First-principles data

[HSE06] InGaZnO4 (space group P2/m), Zn on Ga's site next to Zn on Ga's site, Ga and Zn ordered in rows, charge +1, spin 3/2, about Cs symmetry, nucleus: In with 6 O at 2.15 to 2.23 Å, 6.59 Å from the atom with the most spin (remark: the isotropic part lacks core polarization): principal ¹¹⁵In hyperfine value (smallest in size) = -15.3 MHz, principal ¹¹⁵In hyperfine value (middle in size) = -15.8 MHz, principal ¹¹⁵In hyperfine value (largest in size) = -16.1 MHz